Computed values

PdFe5 [P2/m, No. 10] was studied in HSE12s, where its magnetic moment equals 2.77 μB/atom. Within PBEsol, Ba substituting for Sr in Sr2Ca2Au [C2/m] (1 in 12) (remark: doubtful: the cells may differ in a second way, such as a distortion that only some of them made, so their differences needn't come from the stated change) is found to have a mean density of states in a window of roughly ±0.4 eV centred on EF of 1.069 states/eV per atom.